Crystal & Space group & Case & Method & Remark & Result \\
\hline
Fe4MnSc & F-43m & neutral iron-on-manganese antisite defect, pure-element reservoirs, 24-atom supercell & DFT (r2SCAN) & - & energy of formation -0.07 eV \\
Ga4In7Sr3 & P-1 & mercury replacing indium (5-fold site), 1-in-14 replacement & DFT (r2SCAN) & - & substitutional energy 0.02 eV \\
GaMg4Zn & P4/mmm & (110) slab, film 9.2 angstroms in thickness & DFT (r2SCAN) & - & mean distance to the closest neighbouring atom 2.837 Å; extent of the slab's atomic coordinates along the surface normal 7.230 Å; minimum interatomic distance 2.792 Å \\
KRbNbBr2I4 & C2 & - & PBEsol+DMFT & - & largest long-lived d-shell local moment in the paramagnetic state 0.975 Bohr magnetons; largest equal-time local magnetic moment of any d shell 1.722 Bohr magnetons \\
Ga3Ir4NiY2 & C222 & - & r²SCAN+SOC & - & N(E) within ~0.4 eV of EF 0.629 states/eV per atom \\
Ba2Ga3Si & Fmmm & - & r²SCAN+SOC & - & N(E) within ~0.4 eV of EF 0.422 states/eV per atom \\
AsLaSbY & R3m & - & vdW-DF-cx & - & N(E) within ~0.2 eV of EF 0.147 states/eV per atom \\
Cs3Tl2GaO6 & C2/m & - & GW (G0W0@HSE06) & - & computed bandgap 2.69 eV \\
Ag3Ge4PdPt8 & Cm & - & DFT (PBEsol) & - & mean atomic volume 15.4 Å3/atom \\
CdGePAs & Cc & (010) surface, 8.2 Å film & HSEsol & - & electron affinity χ 4.25 eV \\
CaTl3 & Pm-3m & (111) slab, film 22.0 angstroms in thickness & hybrid DFT (HSE06) & doubtful: it includes the strain energy of another functional's geometry & E_surf 0.38 J/m^2 \\
zeta′-Au5Sn & - & beryllium replacing tin, 1-in-4 replacement & BEEF-vdW & doubtful: it includes the strain energy of another functional's geometry & substitutional energy 0.70 eV \\